Calculated properties

At the r2SCAN level, monoclinic CdZnO2 [P21] shows a per-atom electron population of the occupied Cd(4d) states of 9.9, a centre of gravity of the occupied Cd 4d states with respect to the top of the valence band of -6.97 eV, a per-atom electron population of the occupied Zn(3d) states of 9.9, a centre of gravity of the occupied Zn 3d states with respect to the top of the valence band of -4.66 eV, a per-atom electron population of the occupied O(2p) states of 5.3 and a centre of gravity of the occupied O 2p states with respect to the top of the valence band of -2.44 eV.
According to r2SCAN, cubic NbVMo2 [Fm-3m] has a per-atom electron population of the occupied Nb(4d) states of 4.3, a centre of gravity of the occupied Nb 4d states with respect to the Fermi energy of -2.24 eV, a per-atom electron population of the occupied V(3d) states of 3.8, a centre of gravity of the occupied V 3d states with respect to the Fermi energy of -1.52 eV, a per-atom electron population of the occupied Mo(4d) states of 5.3 and a centre of gravity of the occupied Mo 4d states with respect to the Fermi energy of -2.07 eV.
According to r2SCAN, orthorhombic MgIr2Ge [Cmcm] has a per-atom electron population of the occupied Ir(5d) states of 8.2, a centre of gravity of the occupied Ir 5d states with respect to the Fermi energy of -3.03 eV, a per-atom electron population of the occupied Ge(4s) states of 1.5, a centre of gravity of the occupied Ge 4s states with respect to the Fermi energy of -9.80 eV, a per-atom electron population of the occupied Ge(4p) states of 2.9 and a centre of gravity of the occupied Ge 4p states with respect to the Fermi energy of -5.06 eV.
At the r²SCAN+rVV10 level, monoclinic In2Te3 [C2/m] shows a per-atom electron population of the occupied In(5s) states of 1.1, a centre of gravity of the occupied In 5s states with respect to the Fermi energy of -5.59 eV, a per-atom electron population of the occupied In(5p) states of 1.7, a per-atom electron population of the occupied Te(5s) states of 1.7, a centre of gravity of the occupied Te 5s states with respect to the Fermi energy of -10.57 eV and a per-atom electron population of the occupied Te(5p) states of 4.3.
According to r2SCAN, K6TiF12 [R-3] has a per-atom electron population of the occupied K(3p) states of 6.0, a centre of gravity of the occupied K 3p states with respect to the Fermi energy of -10.51 eV, a per-atom electron population of the occupied Ti(3d) states of 1.7, a centre of gravity of the occupied Ti 3d states with respect to the Fermi energy of -4.38 eV, a per-atom electron population of the occupied F(2p) states of 5.6 and a centre of gravity of the occupied F 2p states with respect to the Fermi energy of -2.48 eV.
At the r²SCAN+rVV10 level, triclinic C24H24MnN2O8 [P-1] shows a per-atom electron population of the occupied C(2p) states of 2.6, a centre of gravity of the occupied C 2p states with respect to the top of the valence band of -6.34 eV, a per-atom electron population of the occupied O(2p) states of 4.9 and a centre of gravity of the occupied O 2p states with respect to the top of the valence band of -5.17 eV.
According to r2SCAN, Mn2Co5GeB2 [P4/mbm] has a per-atom electron population of the occupied Mn(3d) states of 5.6, a centre of gravity of the occupied Mn 3d states with respect to the Fermi energy of -2.40 eV, a per-atom electron population of the occupied Co(3d) states of 7.9, a centre of gravity of the occupied Co 3d states with respect to the Fermi energy of -2.00 eV, a per-atom electron population of the occupied Ge(4s) states of 1.4 and a centre of gravity of the occupied Ge 4s states with respect to the Fermi energy of -9.89 eV.
According to r²SCAN+U, tetragonal Zn3CoAl8O16 [P-4m2] has a per-atom electron population of the occupied Zn(3d) states of 9.9, a centre of gravity of the occupied Zn 3d states with respect to the top of the valence band of -4.43 eV, a per-atom electron population of the occupied Co(3d) states of 7.2, a centre of gravity of the occupied Co 3d states with respect to the top of the valence band of -2.08 eV, a per-atom electron population of the occupied Al(3p) states of 0.7 and a centre of gravity of the occupied Al 3p states with respect to the top of the valence band of -4.42 eV.
According to r2SCAN, Li4InSbO6 [C2] has a per-atom electron population of the occupied Sb(5p) states of 1.1, a centre of gravity of the occupied Sb 5p states with respect to the top of the valence band of -3.97 eV, a per-atom electron population of the occupied O(2p) states of 5.1 and a centre of gravity of the occupied O 2p states with respect to the top of the valence band of -1.80 eV.
According to r²SCAN+rVV10, rhombohedral TlLuTe2 [R-3m] has a per-atom electron population of the occupied Te(5s) states of 1.7, a centre of gravity of the occupied Te 5s states with respect to the top of the valence band of -11.50 eV, a per-atom electron population of the occupied Te(5p) states of 4.5 and a centre of gravity of the occupied Te 5p states with respect to the top of the valence band of -2.96 eV.
According to r2SCAN, orthorhombic NbVRhPt [Pmmm] has a per-atom electron population of the occupied Pt(5d) states of 8.8 and a centre of gravity of the occupied Pt 5d states with respect to the Fermi energy of -4.30 eV.
At the r2SCAN level, hexagonal YPd3AuB [P6/mmm] shows a per-atom electron population of the occupied B(2p) states of 2.4 and a centre of gravity of the occupied B 2p states with respect to the Fermi energy of -4.83 eV.
According to r²SCAN+U+rVV10, tetragonal Cs2CdCrCl6 [I4/mmm] has a per-atom electron population of the occupied Cl(3p) states of 5.7 and a centre of gravity of the occupied Cl 3p states with respect to the top of the valence band of -3.48 eV.
According to r2SCAN, orthorhombic Mg6In5Ga [Cmmm] has a per-atom electron population of the occupied In(5s) states of 1.4, a centre of gravity of the occupied In 5s states with respect to the Fermi energy of -5.45 eV, a per-atom electron population of the occupied In(5p) states of 2.8, a centre of gravity of the occupied In 5p states with respect to the Fermi energy of -3.03 eV, a per-atom electron population of the occupied Ga(4s) states of 1.5 and a centre of gravity of the occupied Ga 4s states with respect to the Fermi energy of -5.76 eV.
At the r²SCAN+rVV10 level, Rb2NbCl6 [I4/mmm] shows a per-atom electron population of the occupied Rb(4p) states of 6.0, a centre of gravity of the occupied Rb 4p states with respect to the top of the valence band of -10.84 eV, a per-atom electron population of the occupied Nb(4d) states of 3.5, a per-atom electron population of the occupied Cl(3p) states of 5.5 and a centre of gravity of the occupied Cl 3p states with respect to the top of the valence band of -3.77 eV.
According to r²SCAN+rVV10, triclinic Al(C4O4)(OH)·3H2O [P-1] has a per-atom electron population of the occupied O(2p) states of 4.9 and a centre of gravity of the occupied O 2p states with respect to the top of the valence band of -4.64 eV.
According to r2SCAN, Ni6Sn2B [Fm-3m] has a per-atom electron population of the occupied Ni(3d) states of 8.9, a centre of gravity of the occupied Ni 3d states with respect to the Fermi energy of -2.18 eV, a per-atom electron population of the occupied Sn(5s) states of 1.4, a centre of gravity of the occupied Sn 5s states with respect to the Fermi energy of -8.69 eV, a per-atom electron population of the occupied Sn(5p) states of 2.9 and a centre of gravity of the occupied Sn 5p states with respect to the Fermi energy of -4.53 eV.
According to r2SCAN, orthorhombic SrCo2GaN [Cmcm] has a per-atom electron population of the occupied N(2p) states of 4.3 and a centre of gravity of the occupied N 2p states with respect to the Fermi energy of -4.28 eV.
At the r2SCAN level, cubic YCoGa3 [Pm-3m] shows a per-atom electron population of the occupied Ga(4p) states of 2.1 and a centre of gravity of the occupied Ga 4p states with respect to the Fermi energy of -3.53 eV.
According to r2SCAN, trigonal HgAs2O6 [P-31m] has a per-atom electron population of the occupied Hg(5d) states of 9.9, a centre of gravity of the occupied Hg 5d states with respect to the top of the valence band of -4.27 eV, a per-atom electron population of the occupied As(4s) states of 0.7, a centre of gravity of the occupied As 4s states with respect to the top of the valence band of -9.85 eV, a per-atom electron population of the occupied As(4p) states of 1.2 and a centre of gravity of the occupied As 4p states with respect to the top of the valence band of -5.65 eV.
At the r2SCAN level, rhombohedral Mg3Rh4Bi [R-3m] shows a per-atom electron population of the occupied Rh(4d) states of 8.7, a centre of gravity of the occupied Rh 4d states with respect to the Fermi energy of -2.25 eV, a per-atom electron population of the occupied Bi(6s) states of 1.6, a centre of gravity of the occupied Bi 6s states with respect to the Fermi energy of -12.30 eV, a per-atom electron population of the occupied Bi(6p) states of 3.3 and a centre of gravity of the occupied Bi 6p states with respect to the Fermi energy of -4.73 eV.
At the r2SCAN level, PaPSe [I4/mmm] shows a per-atom electron population of the occupied Pa(6d) states of 2.8, a per-atom electron population of the occupied Pa(5f) states of 1.8, a centre of gravity of the occupied Pa 5f states with respect to the Fermi energy of -1.68 eV, a per-atom electron population of the occupied P(3p) states of 3.2, a centre of gravity of the occupied P 3p states with respect to the Fermi energy of -3.72 eV and a per-atom electron population of the occupied Se(4p) states of 4.3.
At the r²SCAN+rVV10 level, trigonal RbNaCdSe2 [P3m1] shows a per-atom electron population of the occupied Rb(4p) states of 6.0, a centre of gravity of the occupied Rb 4p states with respect to the top of the valence band of -10.37 eV, a per-atom electron population of the occupied Cd(4d) states of 10, a centre of gravity of the occupied Cd 4d states with respect to the top of the valence band of -7.94 eV, a per-atom electron population of the occupied Se(4p) states of 5.3 and a centre of gravity of the occupied Se 4p states with respect to the top of the valence band of -1.24 eV.
At the r2SCAN level, PuReB2 [Pnma] shows a per-atom electron population of the occupied Pu(6d) states of 2.5, a centre of gravity of the occupied Pu 6d states with respect to the Fermi energy of -3.47 eV, a per-atom electron population of the occupied Pu(5f) states of 5.2, a centre of gravity of the occupied Pu 5f states with respect to the Fermi energy of -1.31 eV, a per-atom electron population of the occupied Re(5d) states of 5.7 and a centre of gravity of the occupied Re 5d states with respect to the Fermi energy of -2.92 eV.
According to r²SCAN+rVV10, LiH4IO6·H2O [P-1] has a per-atom electron population of the occupied H(1s) states of 0.3, a centre of gravity of the occupied H 1s states with respect to the top of the valence band of -6.33 eV, a per-atom electron population of the occupied I(5p) states of 1.5, a centre of gravity of the occupied I 5p states with respect to the top of the valence band of -6.53 eV, a per-atom electron population of the occupied O(2p) states of 5.0 and a centre of gravity of the occupied O 2p states with respect to the top of the valence band of -2.59 eV.
According to r2SCAN, rhombohedral Hf3Pd2Zn7 [R-3m] has a per-atom electron population of the occupied Hf(5d) states of 3.4, a centre of gravity of the occupied Hf 5d states with respect to the Fermi energy of -1.93 eV, a per-atom electron population of the occupied Pd(4d) states of 9.4, a centre of gravity of the occupied Pd 4d states with respect to the Fermi energy of -3.37 eV, a per-atom electron population of the occupied Zn(3d) states of 9.9 and a centre of gravity of the occupied Zn 3d states with respect to the Fermi energy of -7.50 eV.
At the r²SCAN+rVV10 level, orthorhombic Tl5SeBr2F [Cmc21] shows a per-atom electron population of the occupied Br(4p) states of 5.3, a centre of gravity of the occupied Br 4p states with respect to the top of the valence band of -2.79 eV, a per-atom electron population of the occupied F(2p) states of 5.6 and a centre of gravity of the occupied F 2p states with respect to the top of the valence band of -4.17 eV.
At the r2SCAN level, monoclinic Hf2RhGa2 [C2/m] shows a per-atom electron population of the occupied Ga(4p) states of 2.4 and a centre of gravity of the occupied Ga 4p states with respect to the Fermi energy of -2.97 eV.
According to r2SCAN, tetragonal Ir2InAl [P4/mmm] has a per-atom electron population of the occupied Ir(5d) states of 8.2, a centre of gravity of the occupied Ir 5d states with respect to the Fermi energy of -2.91 eV, a per-atom electron population of the occupied In(5s) states of 0.9, a centre of gravity of the occupied In 5s states with respect to the Fermi energy of -7.32 eV, a per-atom electron population of the occupied In(5p) states of 2.1 and a centre of gravity of the occupied In 5p states with respect to the Fermi energy of -4.68 eV.
According to r2SCAN, tetragonal La2Pd2Zn [P4/mbm] has a per-atom electron population of the occupied Zn(3d) states of 10 and a centre of gravity of the occupied Zn 3d states with respect to the Fermi energy of -7.05 eV.
According to r2SCAN, SrZnGaGe2 [I-4m2] has a per-atom electron population of the occupied Zn(3d) states of 10, a centre of gravity of the occupied Zn 3d states with respect to the Fermi energy of -7.94 eV, a per-atom electron population of the occupied Ga(4s) states of 1.3, a centre of gravity of the occupied Ga 4s states with respect to the Fermi energy of -6.59 eV, a per-atom electron population of the occupied Ga(4p) states of 2.2 and a centre of gravity of the occupied Ga 4p states with respect to the Fermi energy of -4.49 eV.
At the r2SCAN level, Ba2Mg4Zn3In [P-4m2] shows a per-atom electron population of the occupied In(5p) states of 3.6 and a centre of gravity of the occupied In 5p states with respect to the Fermi energy of -1.58 eV.